Mo(CH2CHCH2)4 (g) + 2 CH3CH(CH3)OH (g) = Mo (s) + 2 CH3C(CH3)O (g) + 4 CH3CHCH2 (g) by ωB97M(2) with measured sublimation enthalpies (remark: the same calculation in ωB97M-V missed its lab check) -> change in enthalpy on reaction, ΔH, at 298 K -1.05 eV
reaction 7 Al(C2H5)3(g) + TiF4(g) → Al3Ti(s) + 4 Al(C2H5)2F(g) + 13 C2H4(g) + 13/2 H2(g) by ωB97M(2) with measured sublimation enthalpies and rev-vdW-DF2's formation energy of the solid (remark: the same calculation in ωB97M-V missed its lab check) -> change in enthalpy on reaction, ΔH, at 298 K 8.63 eV
reaction 3 Rh(Me-amd)(CO)2(g) + 8 SiH3Cl(g) → Rh3Si4(s) + 3 CH3NCCH2(g) + 4 SiCl2(g) + 3 HCN(g) + 6 CO(g) + 33/2 H2(g), Me-amd: N,N'-dimethylacetamidinate by ωB97M-V with measured sublimation enthalpies and rev-vdW-DF2's formation energy of the solid (remark: this method missed its lab check) -> change in enthalpy on reaction, ΔH, at 298 K 9.05 eV
reaction Rh(acac)(CO)2(g) + 19/4 O2(g) → Rh(s) + 3 CO2(g) + 4 CO(g) + 7/2 H2O(g), acac: acetylacetonate by ωB97M(2) with measured sublimation enthalpies (remark: the same calculation in ωB97M-V missed its lab check) -> change in enthalpy on reaction, ΔH, at 298 K -18.27 eV
reaction Ru(cymene)(tmm)(g) + 4 CH3CH2OH(g) → Ru(s) + 4 CH3CHO(g) + 7 C2H4(g), cymene: p-cymene, tmm: trimethylenemethane by CCSD(T) with measured sublimation enthalpies -> change in enthalpy on reaction, ΔH, at 298 K 5.08 eV
reaction 3 [AlH(CH3)2]2(g) + 1/2 [ScCl3]2(g) → Al3Sc(s) + 3 Al(CH3)2Cl(g) + 6 CH4(g) by ωB97M-V with measured sublimation enthalpies and rev-vdW-DF2's formation energy of the solid (remark: this method missed its lab check) -> change in enthalpy on reaction, ΔH, at 298 K -1.92 eV
the reaction IrH(PF3)4(g) + 23/3 NH3(g) → Ir(s) + 23/6 N2(g) + 4 PH3(g) + 12 HF(g) by ωB97M(2) with measured sublimation enthalpies (remark: the same calculation in ωB97M-V missed its lab check) -> change in enthalpy on reaction, ΔH, at 298 K 12.65 eV
reaction 2 Ni(dmap)2(g) + 2 SiHCl3(g) → Ni2Si(s) + 4 CH3N(CH3)CH2C(CH3)O(g) + SiCl4(g) + 2 H2(g) + 2 HCl(g), dmap: 1-dimethylamino-2-propoxide by CCSD(T) with measured sublimation enthalpies and rev-vdW-DF2's formation energy of the solid -> change in enthalpy on reaction, ΔH, at 298 K 2.65 eV
reaction 3 MoCl4(g) + 7/2 SiH2I2(g) → Mo3Si(s) + 5/2 SiCl2(g) + 7 HCl(g) + 7 I(g) by ωB97M-V with measured sublimation enthalpies and rev-vdW-DF2's formation energy of the solid (remark: this method missed its lab check) -> change in enthalpy on reaction, ΔH, at 298 K 8.24 eV
reaction Co(acac)2(g) + Si2H6(g) → CoSi2(s) + 3 C2H2(g) + 4 CO(g) + 7 H2(g), acac: acetylacetonate by ωB97M-V with measured sublimation enthalpies and rev-vdW-DF2's formation energy of the solid (remark: this method missed its lab check) -> change in enthalpy on reaction, ΔH, at 298 K 8.94 eV
reaction Ni(dmap)2(g) + 3 SiH2I2(g) → NiSi2(s) + CH3N(CH3)CH2C(CH3)O(g) + CH3CHCH2(g) + CH3NCH2(g) + SiI2(g) + H2(g) + H2O(g) + 4 HI(g), dmap: 1-dimethylamino-2-propoxide by ωB97M-V with measured sublimation enthalpies and rev-vdW-DF2's formation energy of the solid (remark: this method missed its lab check) -> change in enthalpy on reaction, ΔH, at 298 K 3.73 eV
reaction NbCp(CO)4(g) + 2/3 Si3H8(g) → NbSi2(s) + 5/3 CH3CCH(g) + 4 CO(g) + 11/6 H2(g) by CCSD(T) with measured sublimation enthalpies and rev-vdW-DF2's formation energy of the solid -> change in enthalpy on reaction, ΔH, at 298 K 1.83 eV
the reaction TaCp(CO)4(g) + 5/2 SiH2Cl2(g) → TaSi2(s) + 1/2 SiCl2(g) + 5/2 C2H2(g) + 4 CO(g) + 1/2 H2(g) + 4 HCl(g) by ωB97M(2) with measured sublimation enthalpies and rev-vdW-DF2's formation energy of the solid (remark: the same calculation in ωB97M-V missed its lab check) -> change in enthalpy on reaction, ΔH, at 298 K 9.78 eV
the reaction W(C6H6)2(g) + 2 SiH3N(CH3)2(g) → WSi2(s) + 2 CH3NCH2(g) + 6 C2H2(g) + 4 H2(g) by ωB97M-V with measured sublimation enthalpies and rev-vdW-DF2's formation energy of the solid (remark: this method missed its lab check) -> change in enthalpy on reaction, ΔH, at 298 K 11.74 eV
Ir2Al9 deposition via 2 IrF6(g) + 15 AlH(CH3)2(g) → Ir2Al9(s) + 6 Al(CH3)F2(g) + 9 CH3(g) + 15 CH4(g) by ωB97M(2) with measured sublimation enthalpies and rev-vdW-DF2's formation energy of the solid (remark: the same calculation in ωB97M-V missed its lab check) -> change in enthalpy on reaction, ΔH, at 298 K -35.42 eV
reaction Ru(EtCp)2(g) + 1/2 [AlCl3]2(g) + 13/2 H2(g) → RuAl(s) + 7 C2H4(g) + 3 HCl(g) by ωB97M(2) with measured sublimation enthalpies and rev-vdW-DF2's formation energy of the solid (remark: the same calculation in ωB97M-V missed its lab check) -> change in enthalpy on reaction, ΔH, at 298 K 5.78 eV
the reaction MoF6(g) + 7/4 Si2H6(g) → MoSi2(s) + 3/2 SiF4(g) + 21/4 H2(g) by ωB97M(2) with measured sublimation enthalpies and rev-vdW-DF2's formation energy of the solid (remark: the same calculation in ωB97M-V missed its lab check) -> change in enthalpy on reaction, ΔH, at 298 K -10.36 eV
reaction Ti(N(CH3)2)3Cp(g) + 1/2 [AlI3]2(g) + 7/2 H2(g) → TiAl(s) + CpH(g) + 3 HN(CH3)2(g) + 3 HI(g) by ωB97M(2) with measured sublimation enthalpies and rev-vdW-DF2's formation energy of the solid (remark: the same calculation in ωB97M-V missed its lab check) -> change in enthalpy on reaction, ΔH, at 298 K 4.78 eV
reaction Ti(N(CH3)2)3Cp(g) + 2 SiH2I2(g) → TiSi2(s) + CpH(g) + 3 CH3NCH2(g) + H2(g) + 4 HI(g) by ωB97M(2) with measured sublimation enthalpies and rev-vdW-DF2's formation energy of the solid (remark: the same calculation in ωB97M-V missed its lab check) -> change in enthalpy on reaction, ΔH, at 298 K 5.97 eV
the reaction TaCl5(g) + 5 AlI3(g) → Ta(s) + 5 AlClI2(g) + 5/2 I2(g) by CCSD(T) with measured sublimation enthalpies -> change in enthalpy on reaction, ΔH, at 298 K 3.52 eV
reaction 3 Ni(CH2CHCH2)Cp(g) + 1/2 [AlCl3]2(g) + 9/10 H2(g) → Ni3Al(s) + 24/5 CpH(g) + 3 HCl(g) by ωB97M(2) with measured sublimation enthalpies and rev-vdW-DF2's formation energy of the solid (remark: the same calculation in ωB97M-V missed its lab check) -> change in enthalpy on reaction, ΔH, at 298 K 5.33 eV
the reaction 3 AlH3(N(CH3)3)(g) + Ni(CH2CHCH2)2(g) → NiAl3(s) + 3 N(CH3)3(g) + 2 CH3CHCH2(g) + 7/2 H2(g) by CCSD(T) with measured sublimation enthalpies and rev-vdW-DF2's formation energy of the solid -> change in enthalpy on reaction, ΔH, at 298 K -2.72 eV
RhAl(s) formation via Rh(CH2CHCH2)3(g) + 3 AlH(CH3)2(g) → RhAl(s) + 2 Al(CH3)3(g) + 3 CH3CHCH2(g) by ωB97M-V with measured sublimation enthalpies and rev-vdW-DF2's formation energy of the solid (remark: this method missed its lab check) -> change in enthalpy on reaction, ΔH, at 298 K -5.90 eV